First-principles data

Crystal & Symmetry & System & Method & Work function [eV] & expt. \\
\hline
SrMg4 & I4/m & (110) surface, 10.2 Å film & HISS & 3.70 & - \\
intermetallic PdAuBi$_6$ & R$\bar{3}$, No. 148 & (11$\bar{2}$0) surface plane, film 7.0 angstroms in thickness & r2SCAN+SOC & 4.10 & - \\
intermetallic Pd$_2$AuCu$_3$ & P4/mmm, No. 123 & (110) surface plane, film 4.3 angstroms in thickness & PBEsol & 5.21 & - \\
B20 NiSi & P213 & (001) surface, 4.5 Å film & r2SCAN+rVV10 & 4.85 & NiSi (Pnma): work function 4.84 eV \\
intermetallic TaPd & P4/nmm, No. 129 & (110) surface plane, film 9.3 angstroms in thickness & MGGAC & 4.65 & - \\
intermetallic ZrTaAg & P4/nmm, No. 129 & (100) surface plane, film 8.5 angstroms in thickness & TASK & 3.05 & - \\
nickel gallium selenide (Ni$_5$GaSe$_2$) & - & neutral Se antisite on the Ga site (Se$_\text{Ga}$) in a sheet, 32-atom simulation cell & PBEsol & 4.55 & - \\
calcium iron carbide (CaFeC) & P4/nmm, No. 129 & (101) surface plane, film 12.6 angstroms in thickness & PBEsol & 3.85 & - \\